Calculated properties

At the r2SCAN level, tetragonal CuHg2InSe4 [I-4, #82] (+0.5% equibiaxial strain in (001)) shows an E_strain of 0.199 meV atom⁻¹ and a mean in-plane stress σ∥ (positive = tensile) of 0.237 GPa.